Task: estimate the optB88-vdW//rev-vdW-DF2 result for atomic hydrogen adsorbed as a layer on Al/Rh-terminated RhAl(110) (in-plane cell area 1.01 nm²) (remark: not checked against measurements).
Answer: E_f per adsorbate at 15.8 nm⁻² (average, referenced to H2(g)) -0.20 eV, E_f per adsorbate at 17.8 nm⁻² (average, referenced to H2(g)) -0.12 eV, E_f per adsorbate at 21.8 nm⁻² (average, referenced to H2(g)) 0.00 eV and E_f per adsorbate at 23.7 nm⁻² (average, referenced to H2(g)) 0.06 eV